formula & case & functional & remark & result \\
\hline
a single Al adatom on bare Si(100), with buckled dimers (p(2×2)) & - & rev-vdW-DF2 & the same calculation in r2SCAN+rVV10 missed its lab check on metal adatoms & energy of adsorption from the free atom (negative for stable adsorption) -2.995 eV \\
elementary step CHNH* → CH* + NH* on HfN(100) with mixed Hf/N termination & - & rev-vdW-DF2 & this method missed its lab check; the program warned about an electronic state; a much lower path may exist & E$_{a}$ from the adsorbed reactant 2.06 eV \\
single Ti vacancy at the mixed Si/Ti-terminated TiSi(010) surface (FeB type) & bulk-terminated surface & r²SCAN & not checked against measurements; may include the magnetism of the slab's underside; uses lower magnetic states in which it wasn't relaxed; this ideal face wouldn't be stable in equilibrium & Vineyard attempt frequency across [001] 88 THz; modulus of the imaginary normal-mode frequency at the saddle-point configuration, across [001] 2.0 THz \\
amorphous phase of In-Ga-Zn-O with 5:1:6 cation stoichiometry & O atom (bonded to 3 In; to 4 In without the defect; 2.69 Å from the defect) at an O vacancy (charge 0; the missing O was bonded to 1 In, 1 Ga and 1 Zn; nearest metals Ga at 1.5 Å, Zn at 1.7 Å, In at 2.4 Å, Zn at 3.2 Å and In at 3.7 Å) & r²SCAN & such values missed their lab check; a learned potential made the glass & nuclear quadrupole coupling constant C_Q of ¹⁷O 5.14 MHz; electric-field-gradient (EFG) asymmetry η 0.41 \\
amorphous phase of In-Ga-Zn-O with 3:1:2 cation stoichiometry & Zn atom (bonded to 4 O; 2.88 Å from the defect) at interstitial H (charge +1; as a hydroxyl; nearest metals In at 2.6 Å, In at 2.7 Å, In at 2.7 Å, Zn at 2.9 Å and Ga at 3.0 Å) & r²SCAN & such values missed their lab check; a learned potential made the glass; the structure isn't a minimum in HSE06 & C_Q(⁶⁷Zn) 22.1 MHz; electric-field-gradient (EFG) asymmetry η 0.70 \\
RuO$_{2}$⁻(g) → RuO⁻(g) + O(g) & - & ωB97M-V//ωB97X-D3(BJ) & not checked against measurements & dissociation energy D_0 6.17 eV \\
H2 adsorbed on Ru(0001) precovered with 1.3 dmbd per nm² & 1.59 nm² cell, dmbd: 2,3-dimethylbutadiene & r2SCAN+rVV10//rev-vdW-DF2 & the same calculation in rev-vdW-DF2 missed its lab check on clean surfaces & E$_{ad}$ (negative = bound) -0.63 eV \\
aqueous [Ni(C3H4N2)(H2O)5]²⁺ & octahedral, triplet, ligand bound by 1 ring N, protonated at ring N; ligand, in any protonation state: pyrazole & ωB97M-V/SMD//B3LYP-D4 with no outer waters & - & highest occupied molecular orbital (HOMO) energy -9.819 eV; LUMO level (possibly a diffuse orbital) 0.371 eV; gas-to-solution transfer energy (continuum solvent model) -855.2 kJ mol⁻¹; dipole moment in the center-of-mass frame 11.96 D \\
amorphous phase of In-Ga-Zn-O with 2:1:1 cation stoichiometry & Ga atom (bonded to 4 O; 2.68 Å from the defect) at an O vacancy holding one H (charge -1; as H on metal; the missing O was bonded to 1 In and 2 Ga; nearest metals Ga at 1.8 Å, In at 2.1 Å, Ga at 2.7 Å, In at 3.2 Å and Zn at 3.3 Å) & LAK on r2SCAN geometries & such values missed their lab check; a learned potential made the glass; it may ionize in a larger cell; metals trap two of the electrons, and in HSE06 such forms are almost never as stable as charge +1; includes a lasting rearrangement of the glass & gallium-71 quadrupolar coupling C_Q 23.9 MHz \\
Ca-doped Sr$_{3}$Ti$_{2}$O$_{7}$ (Ruddlesden-Popper phase, 2 Sr replaced per 2 formula units) & lowest arrangement found, stress-free, space group Cc, the ideal Ruddlesden-Popper cell's axes a ≤ b & r2SCAN+rVV10 & this method missed its lab check; the cell is polar, so this may be a frozen ferroelectric's response & soft-mode frequency (E ∥ a) 159 1/cm; soft-mode wavenumber along b 159 1/cm; soft-mode frequency along the c axis 258 1/cm; fractional soft-mode contribution to ε$_{ion}$ along a 0.14; relative weight of the soft mode in the phonon part of the permittivity (E ∥ b) 0.14; relative contribution of the soft mode to the lattice dielectric constant along c 0.13 \\
pseudomorphic Cu film on fcc Co(111) & 2-monolayer film & r2SCAN+rVV10 & - & WF 4.97 eV; minimum interatomic distance between the first monolayer and substrate Co 2.53 Å; net Bader charge per atom of the first layer -0.01 e; magnitude of the Hirshfeld spin moment per top-layer atom 0.01 μB; top-layer d-band center, ε$_{d}$ − E$_{F}$ -2.66 eV \\
C$_{2}$H$_{6}$(a) → 2 CH$_{3}$(a) over Ni(111) & - & rev-vdW-DF2 & this method missed its lab check & E$_{a}$ from the adsorbed reactant 2.12 eV; TS energy vs. gas-phase reactant 1.88 eV \\